{"formula": "cobalt phosphosulphide", "sg": "#31", "xc": "RPA@r2SCAN", "total-energy difference E − E_Pca21 [meV per atom]": 10.35}